Within DFT-PBE, Cᵢ (q = 0) in NbMoRu₆ (P4/mmm, No. 123) (32-atom supercell at +2% (001) epitaxial strain) is found to have a density of states within about 0.4 eV of the Fermi level of 0.927 states/eV per atom.

LiBi (P4/mmm, No. 123) was studied in rev-vdW-DF2, where its density of states within about 0.4 eV of the Fermi level equals 0.331 states/eV per atom.

Within MS2, Sn₂GeC₃Si₄ (Cm, No. 8) is found to have a density of states within about 0.4 eV of the Fermi level of 0.188 states/eV per atom.

Within DFT-PBEsol, MgAgN (Pnma, No. 62) is found to have a density of states within about 0.4 eV of the Fermi level of 0.166 states/eV per atom.

Ni(Co) (12-fold site) in VWCo₂Si₂ (Pmc2₁, No. 26) (x_Ni = 12.5%) was studied in DFT (LDA), where its density of states within about 0.4 eV of the Fermi level equals 0.712 states/eV per atom.

IrRu₃Rh₆Ni₂Al₁₂ (Fmm2, No. 42) was studied in DFT-PBE, where its density of states within about 0.4 eV of the Fermi level equals 0.297 states/eV per atom and its energy of mixing from Ru2Rh3NiAl6 and Ir2Rh3NiAl6 in the Pmmm structure equals -9.299 meV/atom.

As(P) in BaPtP (P2₁3, No. 198) (site fraction 1/16) was studied in DFT (LDA), where its density of states within about 0.4 eV of the Fermi level equals 0.396 states/eV per atom.

Within DFT-PBEsol, Va(Ge) (q = 0) in GeSi₇ (R3, No. 146) (calculated in a cell of 32 atoms) is found to have a density of states within about 0.4 eV of the Fermi level of 0.191 states/eV per atom.

Within DFT-r2SCAN, Bi(Te) in PtTe₂ (P3̄m1, No. 164) (site fraction 1/18) is found to have a density of states within about 0.4 eV of the Fermi level of 0.332 states/eV per atom.

Within DFT-PBEsol, TaNbP₂ (P6̄m2, No. 187) is found to have a density of states within about 0.4 eV of the Fermi level of 0.534 states/eV per atom.

Within DFT-PBEsol, TaNb₇C₂N₂ (Pm, No. 6) is found to have a density of states within about 0.4 eV of the Fermi level of 0.420 states/eV per atom and an energy of mixing from Nb4CN and Ta4CN in the P21/m structure of -0.319 meV/atom.

Oᵢ (q = 0) in Mo₂GaC MAX phase (calculated in a cell of 32 atoms) was studied in DFT-PBEsol, where its density of states within about 0.4 eV of the Fermi level equals 0.547 states/eV per atom.

Ni₄AgCuSn₂ (P4/mmm, No. 123) was studied in DFT-r2SCAN, where its density of states within about 0.4 eV of the Fermi level equals 0.557 states/eV per atom.

Ge(P) in InAlPSb (P3m1, No. 156) (site fraction 1/9) was studied in DFT-PBEsol (remark: doubtful: the average over energy may be far from the value at the Fermi level itself, and can even change the other way), where its density of states within about 0.4 eV of the Fermi level equals 0.116 states/eV per atom.

Within LAK, rock-salt NbC is found to have a density of states within about 0.4 eV of the Fermi level of 0.367 states/eV per atom.

Within DFT-PBEsol, Li(Ga) (q = 0) in Li₂AuGa (F4̄3m, No. 216) (calculated in a cell of 32 atoms) is found to have a density of states within about 0.4 eV of the Fermi level of 0.295 states/eV per atom.